First-principles data

hydroxylated α-Al<sub>2</sub>O<sub>3</sub>(0001) (15.3 bridging OH/nm²), band of the Ru-C stretch of CH bonded to two C and Ru (mixed with the skeletal bend at CH bonded to two C and Ru; the higher in wavenumber of 2 such; one mode per cell) at the reacting site after the step Ru(chd)(CO)3 → Ru(chd)(CO)2* + CO (chd = 1,3-cyclohexadiene), 1.4 nm² cell by PBEsol (remark: the product may have lower forms) => ⟨d⟩ of the stretching bonds 2.132 angstrom
one F atom replacing one O atom in amorphous Ga-Zn oxide (Ga:Zn atomic ratio 1:2), at an O site originally bonded to Ga at 1.86 Å, Ga at 1.87 Å, Zn at 2.00 Å by DD-PBE0 (remark: a learned potential made the glass; not checked against measurements; one site in one model) => Fermi level, counted upwards from the conduction band minimum, at which the ion takes two electrons and parts into a neutral O vacancy and a distant ion (charge +1) -0.34 eV
outward oxygen transport at the (111)-oriented palladium surface, the most weakly bound atom of an adsorbed layer of 5.0 O atoms/nm² (3 per cell), with the others left on the surface, from its most stable site up to 2.15 Å deep to that on the surface by rev-vdW-DF2 + harmonic transition-state theory (remark: not checked against measurements) => decadic logarithm of the 200 °C rate coefficient in s⁻¹ 11.5, decadic logarithm of the 300 °C rate coefficient in s⁻¹ 11.7, decadic logarithm of the 400 °C rate coefficient in s⁻¹ 11.9
clean anatase TiO<sub>2</sub>(101), C atom (bonded to O, and to Ti of the surface) of intact adsorbed CO, coverage 0.86 per nm² by r²SCAN on r²SCAN+rVV10 geometries => initial-state Bader charge of C (no core hole) 1.14 e
N diffusion in fcc Ir (bulk) by PBEsol (remark: the same calculation in r2SCAN missed its lab check) => sum of migration energy and any defect formation energy 2.10 eV
amorphous Si<sub>40</sub>O<sub>70</sub> cell representing SiOₓ at x = 1.75, reaction Si-Si + H2 → Si-H + H-Si of one molecule with one Si-Si bond, at one 2.33 Å bond picked for a low transition state and as typical, with the attacked Si bonded to 3 O and 1 Si, and the leaving Si to 2 O and 2 Si at angles of 103°, 113° and 114° to the bond by PBE0-D3(BJ) on r²SCAN+rVV10 geometries (remark: the glass is a bond-switching model) => computed zone-centre energy gap of the cell prior to the molecule's arrival 6.37 eV, computed E<sub>g</sub> (supercell, Γ, pre-reaction complex) 6.37 eV, computed E<sub>g</sub> (Γ point, TS) 6.08 eV, computed E<sub>g</sub>(Γ) of the product cell 7.34 eV
α-quartz SiO<sub>2</sub>(10-10) with 7.6 vicinal silanols per nm², etch step (*O)2SiF2 + HCl(g) → (*O)SiClF2 + *OH (HCl breaking the Si-O back bond; once the site has reacted with 1 HF), 1.31 nm² cell by transition-state theory on RPBE//r²SCAN+rVV10 (remark: r2SCAN+rVV10 missed its lab check on barriers) => log₁₀ of the barrier-crossing rate (s⁻¹ per free site) from the gas phase at 25 °C and 1 Torr -26.2, log₁₀ of the barrier-crossing rate (s⁻¹ per free site) from the gas phase at 250 °C and 1 Torr -14.1, log₁₀ of the barrier-crossing rate (s⁻¹ per free site) from the gas phase at 600 °C and 1 Torr -7.6
monoclinic (P21/c) ZrO2 with Ge on 3.12% of the cation sites and Ti on 3.12% of the cation sites, stress-free, one quasi-random Zr30GeTiO64 cell by LDA (remark: not checked against measurements) => total energy relative to the ferroelectric orthorhombic phase (Pca21) -39.7 meV per formula unit
reaction NiCp(NO)* → Ni(cyclo[CCHCHCHCH])(NO)* + H* on Si-terminated NiSi2(111) precovered with 15.6 Ni per nm², 1.15 nm² cell by optB88-vdW//rev-vdW-DF2 (remark: the same calculation in rev-vdW-DF2 missed its lab check on clean surfaces' barriers) => E<sub>TS</sub> − E<sub>IS</sub>, with the adsorbed reactant as initial state 0.74 eV, transition-state energy referenced to the vapour-phase reactant -1.71 eV
monoclinic tetraboron carbide (B<sub>4</sub>C) (space group No. 8), point defect Li<sub>i</sub>, with the pure elements as reservoirs by r²SCAN with HSE06 band edges (remark: a lower state may be missing; not checked against measurements) => ΔH<sub>f</sub> (E<sub>F</sub> = E<sub>VBM</sub> + E<sub>g</sub>/2) 0.73 eV, lowest-formation-energy charge state at midgap 1 e
argutite (germanium(IV) oxide), point defect Cr<sub>Ge</sub>, charge +1, spin 1/2, about D2h symmetry, nucleus: O with 3 Ge at 1.88 to 1.90 Å, 3.44 Å from the atom with the most spin, mean of 4 alike by HSE06 => principal component of A(¹⁷O) with the smallest absolute value -1.39 MHz, ¹⁷O HFC principal value A<sub>ii</sub> (second largest in magnitude) -2.10 MHz, largest-magnitude principal value of the ¹⁷O hyperfine tensor -3.89 MHz, core contribution to the ¹⁷O Fermi contact term -0.02 MHz
gas-phase protolysis Sc(Me-amd)Cp2 + HCl → ScCp2Cl + HMe-amd, HMe-amd: N,N'-dimethylacetamidine, Me-amd: N,N'-dimethylacetamidinate by transition-state theory with Eckart tunneling on ωB97M-V//ωB97X-D3(BJ) (remark: this method missed its lab check on rates; overstated, as the saddle lies below the reactants) => log₁₀ of the rate coefficient in cm³ molecule⁻¹ s⁻¹ at 100 °C in the high-pressure limit -13.7, log₁₀ of the rate coefficient in cm³ molecule⁻¹ s⁻¹ at 200 °C in the high-pressure limit -13.9, log₁₀ of the rate coefficient in cm³ molecule⁻¹ s⁻¹ at 300 °C in the high-pressure limit -14.1, log₁₀ of the rate coefficient in cm³ molecule⁻¹ s⁻¹ at 400 °C in the high-pressure limit -14.2